Task: estimate the HISS result for F on O's site in amorphous In-Ga oxide (In:Ga = 1:2) (at an O site originally bonded to Ga at 1.78 Å, In at 2.05 Å, In at 2.12 Å) (remark: a learned potential made the glass; not checked against measurements; one site in one model).
Answer: Fermi level, counted upwards from the conduction band minimum, at which the ion takes two electrons and parts into a neutral O vacancy and a distant ion (charge +1) 0.00 eV

Task: estimate the rev-vdW-DF2//r²SCAN+rVV10 result for the reaction ZnEt2 → ZnEt* + Et* (dissociative adsorption) on bare GaN(10-10) (0.99 nm² cell) (remark: not checked against measurements).
Answer: energy of reaction from isolated reactants to product -2.47 eV and ΔEr (separated reactants → product) at the best site found -2.52 eV

Task: estimate the DFT-PBEsol result for the band of the Si-O stretch of OH bonded to Hf and Si (one mode per cell) at the reacting site after the step Hf-O-H* + SiH3(NiPr2) → Hf-O-SiH3* + HNiPr2 (earlier: HfCl4 binds at O-H and loses Cl as HCl, then H2O replaces the grafted group's Cl with OH, releasing HCl (three times)) on α-cristobalite SiO₂(101) surface with 4.9 single silanol groups per nm² (1.6 nm² supercell) (remark: not checked against measurements; the product may have lower forms).
Answer: infrared intensity I⊥ (per cell, field perpendicular to the surface plane) 56 km/mol

Task: estimate the LC-ωPBE-D3(BJ)/SMD//B3LYP-D4 result for the aqueous cleavage of the Si-N bond of SiF2-NH in the ring SiF2NH(SiH2NH) (a cluster model of silicon nitride) by HF2⁻ (3 further explicit waters, etchant at 1 mol/L, associative path) (remark: this method missed its lab check; the change with temperature is unreliable; rough, as its top isn't a saddle; ωB97M-V's Si-N barriers are far below those from measured etch rates).
Answer: log10 k (Eyring, per bond, k in s⁻¹, 80 °C, 1 M etchant) 6.7